## CsSnF2Br (Cm), neutral F monovacancy, 35-site supercell
DFT-HSE06 results
calculated maximum bandgap in the neighbourhood of the Fermi energy: 1.735 eV
calculated E_LUMO − E_HOMO: 1.669 eV
cell spin magnetic moment: 1 Bohr magnetons
max. atomic spin moment ms: 0.108 Bohr magnetons

## Ga2Al2NP3 (Cm)
DFT-HSE06 results
a: 12.21 Å
b-axis lattice constant: 3.663 Å
c-axis lattice parameter: 6.369 Å
D_calc: 3.559 g/cm^3
average nearest-neighbor distance: 2.145 Å
lattice parameter β (conventional cell): 100.5 °

## Ca2Pt3Zn (R-3m), neutral O interstitial, 24-atom cell
DFT-PBEsol results
N(E) within ~0.4 eV of EF: 0.365 states/eV per atom

## La2Ni3PtGe4 (P-4m2)
SevenNet-0 (machine-learned potential) results
average volume per atom: 17.9 Å³ per atom

## KY2MnO5 (Immm)
optB86b-vdW results
calculated bandgap energy: 0.00 eV

## TiPd2 (I4/mmm), In substituting for Pd, 1 in 18
DFT (LDA) results
remark: doubtful: it includes the strain energy of another functional's geometry
substitutional energy: -0.10 eV

## ordered Hf0.75Ti0.25N (Cmmm)
DFT-PBEsol results
N(E) within ~0.4 eV of EF: 0.376 states/eV per atom

## Pb3SeTe2 (Immm)
LAK results
calculated bandgap energy: 1.20 eV

## MgTiTa (P4/nmm), Sc substituting for Ta, 1 in 8
MS1 results
N(E) within ~0.4 eV of EF: 0.978 states/eV per atom

## MnPtSe4 (P2/m)
rev-vdW-DF2 results
incompressibility: 44 GPa

## NbWMo4(100) slab (Cmm2), film thickness 7.9 Å
HISS results
workfunction: 3.77 eV

## Yb2Pd3Ir (R-3m)
optB88-vdW results
remark: doubtful: it includes the strain energy of another functional's geometry
energy of mixing ΔE_mix (reference states: YbIr2 and YbPd2, both in space group Fd-3m): 37.99 meV per atom